First-principles data

formula  symmetry  system  method  EA [eV]
Ba3MoO6  C2/m  (11-1) facet, terminated by O over BaMoO2, from the bulk band edges  DFT-r2SCAN  2.70
M'-YbTaO4  -  (001) facet, terminated by half a plane of O over O, YbTa, O and 2 O, from the bulk band edges  DFT-r2SCAN  6.90
ScVO4  Cmcm  (001) facet, terminated by half a plane of Sc over O, from the bulk band edges  DFT-HSE06  3.03
Sr2VO(PO4)2  Cc  (010) facet, terminated by 2 O over Sr and P, from the bulk band edges  DFT-HSE06  3.83
Cs2HfF6  P-3m1  (01-11) facet, terminated by 2 F over F, from the bulk band edges  DFT-HSE06  0.62
CdSnSbP  Cc  (110) facet, terminated by half a plane of Sb over Cd, Sb and Sn, from the bulk band edges  DFT-HSE06  3.83
PtAu(SO4)2  C2/m  (10-1) facet, terminated by O over 3 O, from the bulk band edges  DFT-HSE06  6.14
BaFe2(PO4)2  P1  (001) facet, terminated by half a plane of Ba over O, P and 2 O, from the bulk band edges  r2SCAN+U  0.69
Zr2TiSe6  C2/m  (20-1) facet, terminated by 3 Se over Zr2Ti, from the bulk band edges  DFT-HSE06  5.25
NaBeAs  P63/mmc  (10-10) facet, terminated by Be (out of BeAs) over As (out of BeAs) and 2 Na, from the bulk band edges  DFT-HSE06  1.47
CaSn4Te5  I4/mmm  (001) facet, terminated by SnTe over SnTe and CaTe, from the bulk band edges  r2SCAN+rVV10  3.55
HgBeTe2  I-42d  (101) surface, ending in half a plane of Te over Hg, from the bulk band edges  DFT-HSE06  3.80
BaAu2GeS4  C2221  (001) surface, ending in half a plane of Ba over S, from the bulk band edges  DFT-r2SCAN  2.59
Ag2GeO3  Cmc21  (100) facet, terminated by AgO over GeO, from the bulk band edges  DFT-HSE06  5.24
Ba3Se4I2  C2/c  (110) facet, terminated by BaI over Se, from the bulk band edges  DFT-HSE06  2.12
6H-perovskite Ba3CaRu2O9  -  (10-10) facet, terminated by half a plane of Ba2Ca2 over O, from the bulk band edges  DFT-r2SCAN  1.66